DFT results

crystal & symmetry & system & functional & remark & result \\
\hline
Ba3NAs & Pm-3m & +1% uniaxial strain along [111] & PET-OMat-S (machine-learned potential) & - & V/N 33.2 A^3/atom \\
NbSiGeC & R3m, #160 & - & DFT-PBE & - & calculated energy band gap 0.00 eV \\
LiOH & R3m, #160 & uniaxially strained by -4.5% along [0001], zero transverse strain & HSE03 & - & calculated energy band gap 6.58 eV \\
Sn$_{2}$Si$_{4}$C$_{3}$Ge$_{3}$ & P3m1, #156 & - & rev-vdW-DF2 & - & unit-cell edge length a 3.375 Å; c-axis length 20.98 Å; mass density 4.844 g/cc; avg. NN distance r$_{NN}$ 2.137 Å \\
LiGdMo2O8 & P2/c & - & PBE+U & - & ΔH$_{f}$ -2.56 eV/atom \\
ordered Al$_{2.5}$In$_{0.5}$N$_{2}$As & Cm, #8 & - & DFT (LDA) & - & density of electronic states g(E) within roughly 0.4 eV on either side of the Fermi level 0.042 states/eV per atom \\
ordered Sc$_{0.5}$In$_{0.5}$N & P4/mmm, #123 & - & MACE-MPA-0+D3(BJ) (machine-learned potential) & - & energy relative to the R$\bar{3}$m ordering 13.94 meV atom⁻¹ \\
AgAlSSe & Cc & +1.5% biaxial strain in the (010) plane & DFT-PBE & - & unit-cell edge length a 8.441 Å; b lattice parameter 8.217 Å; c-axis length 6.853 Å; mass density 4.301 g/cc; avg. NN distance r$_{NN}$ 2.395 Å; shortest Ag–neighbor distance in the first coordination shell 2.570 Å \\
Ta$_{2}$NbGe$_{6}$ & C222, #21 & (010) plane strained biaxially by +1% & WC & - & density of electronic states g(E) within roughly 0.2 eV on either side of the Fermi level 0.388 states/eV per atom \\
Au$_{4}$Li & R$\bar{3}$m, #166 & (0001)-plane biaxial strain: -1.5%, cell clamped out of plane & SevenNet-l3i5 (machine-learned potential) & - & energy relative to the unstrained structure 7.599 meV atom⁻¹; direction-averaged in-plane stress σ$_{ip}$ (positive for tension) -4.958 GPa \\
ordered MoSe$_{0.25}$Te$_{1.75}$ & P3m1, #156 & (0001) plane strained biaxially by +1% & rev-vdW-DF2 & doubtful & CBM effective mass 0.78 mₑ \\
SnGe3Si2N8 & Pm & +2.4% uniaxial strain along [100], other dimensions held & PBE+D3(BJ) & doubtful & harmonic mean of the directional hole effective masses 1.772 mₑ \\
LiC & Immm, #71 & (001) plane strained biaxially by +1.5% & PBE+D3(BJ) & - & calculated min. direct gap 3.252 eV \\
BiPS4 & I-4 & on the lattice of InPS4 & DFT (LDA) & - & frequency of the lowest Γ-point optical mode (negative values denote imaginary frequencies) 23.64 cm⁻¹ \\
InB$_{4}$N$_{4}$P & R3m, #160 & - & PET-OMat-S (machine-learned potential) & - & frequency of the lowest Γ-point optical mode (negative values denote imaginary frequencies) 53.82 cm⁻¹ \\
LaNaOS & P4/nmm, #129 & - & GW (G0W0 from PBE) & - & calculated energy band gap 4.55 eV \\
BiSbSe$_{3}$ & - & freestanding sheet, isotropic in-plane strain of -2% & DFT-HSE06 & doubtful: the step to a band edge, which was taken from another method's bands, may not hold here & calculated energy band gap 1.19 eV \\
SrZrO$_{3}$ & Imma, #74 & shear strain of +1.2% between the [010] and [001] directions & PET-OMat-S (machine-learned potential) & - & energy relative to the unstrained structure 0.484 meV atom⁻¹; τ$_{shear}$ 0.918 GPa \\
Mg$_{14}$SnSb & Amm2, #38 & - & PET-MAD-S 1.6 (machine-learned potential) & doubtful: it relaxed to a cell whose proportions differ from the given one's by over 8% & V/N 22.9 A^3/atom \\
Li$_{2}$CdSiSe$_{4}$ & I$\bar{4}$, #82 & (001) plane strained biaxially by +1.2% & DFT-PBEsol & - & CBM effective mass 0.25 mₑ \\
LaYO$_{3}$ & P3m1, #156 & under uniaxial strain of +1.5% in the [0001] direction & SCAN & - & harmonic mean of the directional hole effective masses 1.191 mₑ; energy relative to the unstrained structure 0.958 meV atom⁻¹; uniaxial tensile stress (negative in compression) 1.661 GPa \\
ordered LiTa$_{0.5}$Nb$_{0.5}$Se$_{3}$ & R3, #146 & - & SevenNet-l3i5 (machine-learned potential) & - & elastic stiffness constant C$_{44}$ 7.03 GPa \\
ordered Sn$_{0.875}$Si$_{0.125}$ & P$\bar{4}$3m, #215 & - & r²SCAN+rVV10 & doubtful & density of electronic states g(E) within roughly 0.2 eV on either side of the Fermi level 0.020 states/eV per atom \\
PAsO4 & Pnma & -2.4% biaxial strain in the (001) plane & PBE+D3(BJ) & doubtful & harmonic mean of the directional hole effective masses 2.418 mₑ \\